First-principles data

MoCs$_2$F$_5$ (P4/mmm); PET-OMat-S (machine-learned potential) (remark: not the ground state); frequency of the lowest Γ-point optical mode (negative values denote imaginary frequencies) 36.08 cm-1
Zr2FeHg (P4/mmm); PBEsol; frequency of the lowest Γ-point optical mode (negative values denote imaginary frequencies) 84.41 cm-1
ordered InAs$_{0.8}$Sb$_{0.2}$ (I$\bar{4}$m2); r²SCAN; frequency of the lowest Γ-point optical mode (negative values denote imaginary frequencies) 37.94 cm-1
BiAlO$_3$ (C2/m), +1% equibiaxial strain in (001); HSE06; frequency of the lowest Γ-point optical mode (negative values denote imaginary frequencies) 69.63 cm-1
SnInNi (Ima2); PET-OMat-S (machine-learned potential); frequency of the lowest Γ-point optical mode (negative values denote imaginary frequencies) 87.84 cm-1
PdTaTiHf (P4mm); PBEsol; frequency of the lowest Γ-point optical mode (negative values denote imaginary frequencies) 112.5 cm-1; phonon contribution to the basal-plane electrical resistivity at 300 K 21.72 micro-ohm cm; c-axis ρ$_e$-ph at 300 K 43.94 micro-ohm cm; λ$_e$-ph 0.603; electronic mean free path ℓ at 300 K 3.672 nm
ordered Ga$_{0.6}$Al$_{0.4}$As (I$\bar{4}$m2); PBEsol; frequency of the lowest Γ-point optical mode (negative values denote imaginary frequencies) 59.08 cm-1; average lattice thermal conductivity at 300 K 28.90 W m-1 K-1; phonon thermal conductivity perpendicular to the c-axis at 300 K 32.68 W m-1 K-1; κ$_l$,avg (300 K, no isotope scattering) 29.27 W m-1 K-1
Cu$_2$YbSi$_2$ (I4/mmm); r²SCAN; frequency of the lowest Γ-point optical mode (negative values denote imaginary frequencies) 118.6 cm-1
CaIr2SiPb (I4mm), on the lattice of CaIr2SiGe; PET-OMAD-S (machine-learned potential); frequency of the lowest Γ-point optical mode (negative values denote imaginary frequencies) 92.97 cm-1
Co$_4$S$_3$OCl$_4$ (P3m1), keeping the Ir$_4$S$_3$OCl$_4$ lattice; rVV10; frequency of the lowest Γ-point optical mode (negative values denote imaginary frequencies) 142.6 cm-1
SnHgCu$_2$S$_4$ (I$\bar{4}$2m), -2.4% [100] uniaxial strain; MACE-MPA-0 (machine-learned potential); frequency of the lowest Γ-point optical mode (negative values denote imaginary frequencies) 44.04 cm-1
AlGa$_2$InSb$_4$ (I$\bar{4}$); r²SCAN; frequency of the lowest Γ-point optical mode (negative values denote imaginary frequencies) 55.16 cm-1; average lattice thermal conductivity at 300 K 18.40 W m-1 K-1; phonon thermal conductivity perpendicular to the c-axis at 300 K 18.87 W m-1 K-1; κ$_L$ along the c axis at 300 K 17.47 W m-1 K-1; κ$_l$,avg (300 K, no isotope scattering) 18.60 W m-1 K-1
Ba$_4$B$_2$O$_6$BrCl (P3m1); r²SCAN+D3(BJ)-ATM; frequency of the lowest Γ-point optical mode (negative values denote imaginary frequencies) 52.32 cm-1; average electronic part of the relative permittivity 3.029; n$_∞$ (orientational average) 1.740; birefringence (n$_e$ − n$_o$) -0.049
GaCd$_2$CuTe$_4$ (I$\bar{4}$); LDA; frequency of the lowest Γ-point optical mode (negative values denote imaginary frequencies) 41.62 cm-1
CuAgCa (P4/nmm); PBEsol; frequency of the lowest Γ-point optical mode (negative values denote imaginary frequencies) 96.02 cm-1; phonon contribution to the basal-plane electrical resistivity at 300 K 6.667 micro-ohm cm; c-axis ρ$_e$-ph at 300 K 16.13 micro-ohm cm; λ$_e$-ph 0.147; electronic mean free path ℓ at 300 K 21.86 nm
Mn2InGe (P4/mmm); PET-OMat-S (machine-learned potential); frequency of the lowest Γ-point optical mode (negative values denote imaginary frequencies) 83.21 cm-1